First-principles data

zinc monoxide (P6_3mc), wurtzite structure, under a constant hydrostatic pressure of 8 GPa, in tension along [0001], other stresses relaxed, stress and strain counted from the hydrostatic state by HSE06 on r²SCAN geometries (remark: not checked against measurements) -> ideal tensile strength estimated at the r2SCAN peak strain 39.8 GPa
4H-SiC(0001), with one OH on each top Si atom, ordered monolayer of the silanetriol C11H27NO3Si (O-H* + R-Si(OH)3 → O-Si(OH)2R* + H2O, R = 11-aminoundecyl), 4.88 molecules per nm², 2 per cell by BEEF-vdW on rev-vdW-DF2 geometries (remark: this kind of calculation missed its lab check; on the hexagonally stacked one of this polytype's two terraces; such changes were mostly too negative; the silanes aren't cross-linked; the uncoated slab has two close forms, which differ in work function) -> change in work function after coating, taken as the vacuum-level step with band bending neglected 0.45 eV
amorphous ternary oxide containing gallium and zinc in a mole ratio of 2 to 1, O atom (neighbours Zn at 1.83 Å (which has 3 O), Zn at 1.87 Å (4 O), Zn at 1.89 Å (4 O)), defect-free, quenched sample 6, 1 eV broadening, energy scale calibrated to ZnO's measured peak by r²SCAN with a full core hole (remark: not checked against measurements; a learned potential made the glass) -> maximum cross-section σ_max of the 1st of 3 O K-edge absorption peaks 0.98 Mb, cross section at the 2nd of 3 maxima in the O K-edge NEXAFS 0.58 Mb, σ_abs at the 3rd of 3 O K-edge peaks 0.51 Mb
o-hafnium(IV) oxide (Pca2_1), N-for-O substitution adjacent to a Si-for-Hf substitution (N_{O}–Si_{Hf}), charge -1, at a 4-fold site of O, C1 symmetry, local vibrational mode: the highest of 3 by r2SCAN (remark: the structure may be metastable in r2SCAN) -> normalized kinetic energy distribution (KED) weight in the mode for a neighboring O atom 1.68 Å away from the defect's Si 0.54, proportion of the vibrational mode's kinetic energy localised on the nitrogen of the defect 0.33, proportion of the vibrational mode's kinetic energy localised on the silicon of the defect 0.08
amorphous In-Ga-Zn-O (In:Ga:Zn = 4:1:1), O atom (neighbours In at 2.12 Å (which has 6 O), In at 2.15 Å (4 O), In at 2.22 Å (6 O), In at 2.33 Å (5 O); 2.38 Å from the defect) at an O vacancy (charge 0; the missing O was bonded to 4 In; nearest metals In at 1.6 Å, In at 1.9 Å, In at 2.0 Å, In at 2.7 Å and In at 3.6 Å) by HSE06 ΔSCF on r²SCAN geometries (remark: not checked against measurements; a learned potential made the glass) -> O 1s XPS binding energy shift vs. the mean over O atoms in the defect-free film -0.05 eV
SiFN(CH3)2(a) → N(CH3)2(a) + SiF(a), Ti5Si3(0001), Si/Ti termination by harmonic transition-state theory on r²SCAN+rVV10//rev-vdW-DF2 (remark: the same calculation in rev-vdW-DF2 missed its lab check on barriers; run without spin, with rev-vdW-DF2's change with spin added; the program warned about an electronic state) -> log10 of the rate constant of the forward reaction in s⁻¹ at 200 °C -2.4, log10 of the rate constant of the forward reaction in s⁻¹ at 300 °C 0.4, log10 of the rate constant of the forward reaction in s⁻¹ at 400 °C 2.4, log10 of the reverse rate constant in s⁻¹ at 300 °C, per site at unit coverages 1.4
gaseous PH(iPr), name: hydrido(isopropyl)phosphorus by binary-encounter-Bethe (BEB) theory on G0W0 levels//ωB97X-D3(BJ) (remark: not checked against measurements) -> total electron ionization cross section at 10 eV 0.161 Å², total electron ionization cross section at 12 eV 0.722 Å², total electron ionization cross section at 15 eV 2.20 Å², total electron ionization cross section at 20 eV 5.28 Å², total electron ionization cross section at 30 eV 9.59 Å², total electron ionization cross section at 50 eV 12.7 Å²
reaction Ir(EtCp)(chd)* → Ir(cyclo[C(CHCH3)CHCHCHCH])(chd)* + H* on Ir(111) precovered with 5.6 CO per nm², 1.61 nm² cell, chd: 1,3-cyclohexadiene by harmonic transition-state theory on r²SCAN+rVV10//rev-vdW-DF2 (remark: the same calculation in rev-vdW-DF2 missed its lab check on clean surfaces' barriers; may be too fast, as any rise to the separated fragments isn't counted) -> log10 of the rate constant of the forward reaction in s⁻¹ at 200 °C 6.0, log10 of the rate constant of the forward reaction in s⁻¹ at 300 °C 7.2, log10 of the rate constant of the forward reaction in s⁻¹ at 400 °C 8.0
amorphous ternary oxide containing gallium and zinc in a mole ratio of 1 to 2, O atom (bonded to 1 Ga and 2 Zn at 1.84 to 1.90 Å), defect-free, quenched sample 5 by LAK on r²SCAN geometries (remark: such values missed their lab check; a learned potential made the glass) -> ¹⁷O C_Q 3.63 MHz
an N vacancy with added 2 H near the interface of pseudomorphic Al0.25Ga0.75N on GaN(0001), 1.0 Å into the Al0.25Ga0.75N from interface 1, the Ga face, (0001), of GaN against Al0.25Ga0.75N by HSE06 (remark: one site in one model; a metastable level; this method missed its lab check) -> +3/+2 CTL relative to the GaN VBM 2.30 eV, 0/-1 CTL relative to the GaN VBM 3.20 eV
clean (0001) surface of ruthenium, band of the bend of CH bonded to two C and Ru (mixed with the skeletal bend at Ru bonded to 10 C; skeletal bend at CH bonded to two C and two Ru; the 6th highest in wavenumber of 6 such; one mode per cell) at the reacting site after the step RuCp2 → C10H9Ru* + H* (RuCp2 dissociates at a C-H bond of a ring), 1.0 nm² cell by rev-vdW-DF2 (remark: not checked against measurements; the product may have lower forms) -> per-cell infrared absorption intensity for light polarized normal to the surface 0.0 km/mol
adsorbed MoOCl4 on a bare monoclinic ZrO2 (-111) surface, coverage 0.75 per nm², intact by RPA+rSE@PBEsol//r²SCAN+rVV10 (remark: not checked against measurements; partly dissociated, with a bond stretched by over 18%) -> adsorption energy, negative when adsorption is favourable -3.05 eV